Computed values

- BaVNiP2 (space group #119), biaxially strained by -2% in the (001) plane: GGA-PBEsol cell volume per atom 18.3 A^3/atom
- Gd2Pd6In (space group P-3m1), -1.5% uniaxial strain along [0001]: GGA-PBEsol (remark: doubtful) DOS near EF (about ±0.2 eV) 0.387 states/eV per atom
- K2NiBr4 (space group #139): MS0 highest spin moment of any atom 1.653 μB
- Mn2Fe3Zn4 (space group P-3m1), at 12 GPa: HSE06 DOS near EF (about ±0.2 eV) 0.383 states/eV per atom, spin polarisation of the electronic states near the Fermi level -34.94 %, highest spin moment of any atom 3.848 μB